Calculated properties

diffusive transport of nitrogen along the Cu(111)/TiN(111) coincidence interface (TiN terminated by Ti), 4:3 heterointerface supercell, azimuthal angle 30°, misfit strain of -2.4% and -2.4% accommodated in TiN; RPBE (remark: the same calculation in r2SCAN missed its lab check; an idealized interface); energy of N in the substitutional position above its ground-state configuration there 0.64 eV; E(N_i) − E(most stable N state there) 0.00 eV